DFT results

When a (10-10)-cut slab of N3Ta2W (ca. 9 Å thick, in the ordered crystal's own setting, outermost N sites occupied by C) is calculated with DFT-PBE, the calculated band gap is 0.00 eV. We ran DFT (LDA) on a (110)-oriented B2 ClCs surface (14.1 Å thin film) and found that its calculated band gap is 4.57 eV. Experimentally, bulk ClCs (ClCs type, Pm-3m) has a band gap of 8.3 eV (mostly low-temperature values).